DFT results

crystal, case, method, remark, result
anatase-phase TiO2 with 1 Nd substituted for Ti and 1 H inserted interstitially in a cell of 16 formula units, "stress-free Pm cell, most stable ordering found, in the frame of the ideal anatase cell with a ≤ b", DFT (PBEsol), not checked against measurements, "a 3.774 Å; b-axis lattice constant 3.790 Å; c-axis lattice constant 9.943 Å; V_f.u. 35.55 Å^3; maximum absolute deviation of the lattice angles α, β, γ from 90° 0.6 °"
reaction of H3PO4 with Ti(OH)3–OTi(OH)3 (model compound for TiO2) that cleaves the Ti–O linkage in aqueous solution, "1 more explicit water molecule(s), etchant 1 M, mechanism in which the metal first takes up the new group", ωB97M-V/C-PCM//B3LYP-D4, "this method missed its lab check; includes the metal's uptake of water; the metal may hold too few waters; forms with a further bridge, which can be much lower, were left out", "reactant-complex free energy at 25 °C, referenced to the free reactants -2.4 kJ mol⁻¹; Gibbs free energy change at 25 °C from the separated reactants to transition state 1 (Ti-O bond-forming step) -7.8 kJ mol⁻¹; G_rel of the 1st intermediate (intact bond, new metal-bound group other than H2O, T = 25 °C, referenced to separated reactants) -46.1 kJ mol⁻¹; G(TS2) − G(separated reactants) for H transfer at 25 °C 11.7 kJ mol⁻¹; Gibbs energy of the 2nd intermediate with respect to the infinitely separated reactants at 25 °C (bond retained, new group other than water coordinated to the metal) -12.6 kJ mol⁻¹; ΔG(TS3, Ti–O formation) vs. separated reactants at 25 °C 6.6 kJ mol⁻¹"
wurtzite-type Al0.75Y0.25N(0001) capacitor with N-terminated HfN(111) electrodes at zero bias, "thickness = 8 cation planes, lower-concentration cation in ordered zigzag chains, misfit strain applied to the rock-salt HfN electrodes, abrupt interfaces and a single domain assumed", RPBE on r2SCAN+rVV10 geometries, the same calculation in r2SCAN+rVV10 missed its lab check; an electrode reconstructed; includes any change in the interface's bonding, change in electron barrier height on polarisation reversal (pointing away from the electrode minus towards it) 0.74 eV
addition reaction MoO2(acac)2 + NH3 → Mo(NH2O)(acac)2(OH) in the gas phase, acac: acetylacetonate, transition-state theory with Eckart tunneling on PBE0-D3(BJ)//ωB97X-D3(BJ), "not checked against measurements; needs a change of spin, so may be far slower; may be far slower at low pressure; a path in another spin may be far faster", log10 of the high-pressure-limit rate constant (cm³ molecule⁻¹ s⁻¹) for the triplet pathway at 100 °C -50.7; log10 of the high-pressure-limit rate constant (cm³ molecule⁻¹ s⁻¹) for the triplet pathway at 200 °C -42.9; log10 of the high-pressure-limit rate constant (cm³ molecule⁻¹ s⁻¹) for the triplet pathway at 300 °C -37.7; log10 of the high-pressure-limit rate constant (cm³ molecule⁻¹ s⁻¹) for the triplet pathway at 400 °C -34.0
"fluorinated rutile GeO2(110), with 5.6 terminal F and 5.6 bridging F per nm², after adsorbing 7.5 HF per nm²", 1.07 nm² cell, r2SCAN+rVV10, "a rebuilt layer, which a real surface needn't reach; sensitive to the slab's thickness", "valence band maximum of the slab's upper half relative to vacuum -9.20 eV; lowest unoccupied eigenvalue of the upper half of the slab, aligned to the vacuum level -6.38 eV"
4H-carborundum, "N(C)-Ti(Si) pair, 4H polytype, charge +1, on the C site with 4 Si at 1.88 to 1.90 Å and the Si site with 4 C at 1.88 to 1.89 Å, atom: C with 3 Si at 1.87 to 1.88 Å and 1 Ti at 1.98 Å, 2.0 Å from the defect", r2SCAN ΔSCF, such values missed their lab check, C 1s core-level shift relative to the same site in the perfect crystal 0.02 eV; C 1s binding energy minus its site-averaged value in the defect-free lattice 0.00 eV; initial-state contribution to the C 1s core-level shift relative to the same site in the perfect crystal 0.20 eV; final-state relaxation contribution to the C 1s BE shift from the perfect-lattice value at the same site -0.18 eV
"rearranged form of bare monoclinic HfO2(001), then modified (O replaced by 2 F: 5.7 per nm²)", "recoil ejection of F from the surface, kick along the outward normal to the F atom, which has 1 F-Hf bond to the surface and is outermost, 1.06 nm² cell at 0 K", r2SCAN molecular dynamics, not checked against measurements, "outward kinetic energy of escaped fluorine (estimated, 8.458 eV recoil) 0.60 eV; outward kinetic energy of escaped fluorine (estimated, 10.51 eV recoil) 2.60 eV"
reaction of HF with InCl2(H2O)–PH2 (model compound for InP) that cleaves the In–P linkage in aqueous solution, "plus 3 explicit H2O, etchant conc. 1 M, route beginning with attachment of the incoming group to the metal", LC-ωPBE-D3(BJ)/SMD//B3LYP-D4, this method missed its lab check; includes the metal's uptake of water; the metal may hold too few waters, "Gibbs free energy change from the isolated reactants to the first transition state, which involves hydrogen transfer, at 25 °C 49.4 kJ mol⁻¹; Gibbs energy of I1 relative to the free reactants, with the bond whole and no new non-water group on the metal, at 25 °C -3.0 kJ mol⁻¹"